{"compound": "orthorhombic B5N4Sb", "space_group": "Imm2", "method": "HSE12s", "computed band gap [eV]": 0.00}
{"compound": "tetragonal CrPt12Zn3", "space_group": "P4/mmm", "system": "(001) biaxial strain, ε = -1.5%", "method": "WC", "DOS within ~0.4 eV of E_F [states/eV per atom]": 0.836, "spin polarization near the Fermi level [%]": 15.91, "largest local magnetic moment (spin contribution) [μ_B]": 2.654}